DFT (r2SCAN) predicts that interstitial O in amorphous InGaZnO₄ (cooling rate of 270 × 10¹² K/s) (charge 0, as a peroxide ion, with O bonded to In at 2.16 Å, In at 2.19 Å, Zn at 2.37 Å, and O bonded to Zn at 1.96 Å, Zn at 2.06 Å) (remark: a learned potential made the glass) has a d(O–O) of 1.474 Å, a highest harmonic frequency from a partial Hessian of the defect atoms only of 878 1/cm and a ⟨q_Bader⟩ of those O atoms of -0.71 e.